When a free-standing 1.12 nm thick (111) film of CoSi2 in Fm-3m (11 atomic layers, both faces Si-terminated and cut 1.53 Å above the next Si layer, 300 K, current along [10-1], by projection on atomic spheres) is calculated with r2SCAN meta-GGA, the fraction of the ballistic conductance carried by layer 1 from the top (Si) is 5.5 %, the fraction of the ballistic conductance carried by layer 2 from the top (Si) is 3.9 %, the fraction of the ballistic conductance carried by layer 3 from the top (Co) is 24.7 %, the fraction of the ballistic conductance carried by layer 4 from the top (Si) is 3.1 %, the fraction of the ballistic conductance carried by layer 5 from the top (Si) is 2.7 % and the fraction of the ballistic conductance carried by layer 6 from the top (Co) is 20.3 %.